{"formula": "Cu2SiSTeSe", "sg": "P21", "xc": "PBEsol", "directional harmonic mean hole mass ⟨1/mh*⟩⁻¹ [mₑ]": 0.548, "G_VRH [GPa]": 30.88, "VRH-averaged elastic modulus E [GPa]": 81.37, "ν_VRH": 0.318, "longitudinal sound speed in the polycrystalline material [km/s]": 4.673}
{"formula": "CsK2OCl", "sg": "P4/mbm", "case": "on the lattice of RbK2OCl", "xc": "DSH", "calculated smallest valence-to-conduction band gap at the same k-point [eV]": 3.872}
{"formula": "PbSSe2TeZn3", "sg": "Cm", "xc": "PBEsol", "remark": "doubtful: the cell and its end members may not have kept one structure", "ΔE_mix vs. Cmm2 PbZn3S2Se2 and Cmm2 PbZn3Te2Se2 [meV atom⁻¹]": -10.49}
{"formula": "Ba2Br2MgS2", "sg": "I4/mmm", "case": "(100) biaxial strain, ε∥ = +2%, ε⊥ = 0", "xc": "PBEsol", "remark": "without LO-TO splitting", "highest-frequency Γ mode without LO–TO splitting [1/cm]": 380}